Simulation summary

Crystal; Space group; System; Functional; Remark; Surface energy [J/m²]
SrRhPdP2(100) slab; I-4m2; film 8.3 angstroms in thickness; MACE-MPA-0 (machine-learned potential); -; 0.79
Zn2CdTe3(100) slab; Cmc21; film 6.6 angstroms in thickness; DFT (r2SCAN); -; 0.27
NiSnO3; R-3; (10-11) surface, 8.6 Å film; DFT-PBEsol; -; 1.38
Y6GaTe5(010) slab; C2/m; film 19.2 angstroms in thickness; DFT (LDA); doubtful: it includes the strain energy of another functional's geometry; 0.84
BaSnO3(11-20) slab; R-3; film 11.4 angstroms in thickness; AM05; doubtful: it includes the strain energy of another functional's geometry; 0.67
Hf2Ni4ZnAl(10-10) slab; P-3m1; film 10.5 angstroms in thickness; DFT (LDA); doubtful: it includes the strain energy of another functional's geometry; 3.06
Pd2NiAu(11-20) slab; R-3m; film 9.6 angstroms in thickness; MACE-MPA-0 (machine-learned potential); -; 1.39
MnFe2CoNi2(110) slab; P4/mmm; film 3.4 angstroms in thickness; DFT (r2SCAN); doubtful: it includes the strain energy of another functional's geometry; 2.04
LaCrOSe2(010) slab; C2/m; film 3.9 angstroms in thickness; DFT-PBEsol; -; 0.65
RbNaSe; P4/nmm; (100) surface, 12.0 Å film; hybrid DFT (HSE06); -; 0.34
NiCu5(100) slab; C2/m; film 11.3 angstroms in thickness; DFT (r2SCAN); -; 1.83
SnGeSiO6; P312; (11-20) surface, 9.6 Å film; MACE-MPA-0 (machine-learned potential); -; 1.22
Sr2Mg6Zn3; P-62m; (10-10) surface, 22.1 Å film; DFT-PBEsol; -; 0.70
AgCu6(100) slab; Immm; film 3.9 angstroms in thickness; DFT (r2SCAN); -; 1.65
NbRu2Fe(110) slab; P4/mmm; film 8.8 angstroms in thickness; DFT (r2SCAN); -; 2.46
BiMnSe3(010) slab; P21/m; film 7.3 angstroms in thickness; hybrid DFT (HSE06); doubtful: it includes the strain energy of another functional's geometry; 0.24
Pb4CdS3Se2(100) slab; I4mm; film 6.3 angstroms in thickness; DFT-PBEsol; -; 0.55
Ti3Ta(100) slab; Imm2; film 4.2 angstroms in thickness; r2SCAN+D3(BJ)-ATM+SOC; doubtful: it includes the strain energy of another functional's geometry; 2.39
Ta5Mo4(100) slab; I4/mmm; film 9.6 angstroms in thickness; r2SCAN+SOC; doubtful: it includes the strain energy of another functional's geometry; 3.62
RbK2SnSb3(010) slab; Cm; film 10.8 angstroms in thickness; HISS+SOC; doubtful: it includes the strain energy of another functional's geometry; 0.37
MoPd5; Cmmm; (010) surface, 5.8 Å film; DFT (LDA); doubtful: it includes the strain energy of another functional's geometry; 1.94
TiGa2; I41/amd; (001) surface, 12.1 Å film; hybrid DFT (HSE06); doubtful: it includes the strain energy of another functional's geometry; 1.39
PdAuBi4(001) slab; P21/c; film 10.2 angstroms in thickness; MACE-MPA-0 (machine-learned potential); -; 0.25
Be2Zr(11-20) slab; P6/mmm; film 9.5 angstroms in thickness; hybrid DFT (HSE06); doubtful: it includes the strain energy of another functional's geometry; 2.61
Cu2P(111) slab; Fm-3m; film 15.6 angstroms in thickness; DFT-PBEsol; -; 0.84
TiCoAl; Cmcm; (001) surface, 4.0 Å film; DFT-PBEsol; -; 2.15
SrNiGe2; Cmmm; (100) surface, 8.3 Å film; WC; doubtful: it includes the strain energy of another functional's geometry; 1.03
BaV2CoO8(11-20) slab; P-3; film 7.7 angstroms in thickness; DFT-PBEsol; -; 0.55
IrPdGe2(100) slab; Pmn21; film 7.3 angstroms in thickness; HISS+SOC; doubtful: it includes the strain energy of another functional's geometry; 1.77
LiLuNiGe(110) slab; F-43m; film 4.3 angstroms in thickness; DFT-PBEsol; -; 1.15
TaMn2Si(110) slab; Fm-3m; film 4.1 angstroms in thickness; DFT-PBEsol; -; 2.58
Li2NiO2; P-3m1; (0001) surface, 14.8 Å film; PBEsol+U; -; 0.56